Computed values

[r2SCAN+rVV10//rev-vdW-DF2] c-[CCCH2CHCCCH2CH]* → CCH2CHCCCH2CHC* on Ir(111) (remark: not checked against measurements): reaction energy with each species adsorbed separately = -0.73 eV
[rev-vdW-DF2//r2SCAN+rVV10] bare ruthenium(0001), reaction [C4H7O]* + Hf(MeCp)2Me(OMe) → Me* + [C4H7O]Hf(MeCp)2(OMe)* (Hf(MeCp)2Me(OMe) = methoxo(methyl)bis(methylcyclopentadienyl)hafnium) at a full inhibitor layer of butanal (bound by butanal → C4H7O* + ½ H2; 3.8 per nm²), less one molecule per cell,, simulation cell cross-section 1.57 nm² (remark: not checked against measurements): energy change of reaction from isolated reactants to adsorbed products = -1.33 eV
[r2SCAN+rVV10] Ti(0001) with 5.1 Cl/nm² on the terrace, etch step *TiCl + *Cl → TiCl2(g) (the Ti is an adatom, and takes Cl from the terrace), 1.19 nm^2 surface supercell (remark: not checked against measurements; r2SCAN+rVV10's magnetism here may be an artefact): reaction energy to the adsorbed products, before desorption = -0.11 eV, reaction energy to the most stable adsorbed product state found = -0.24 eV
[optB88-vdW//rev-vdW-DF2] surface reaction MoCl4(ads) + H(ads) → MoCl3(ads) + HCl(ads) on Mo/N-terminated β-Mo2N(001) (remark: this method puts whole depositions too far uphill): reaction energy with each species adsorbed separately = 2.24 eV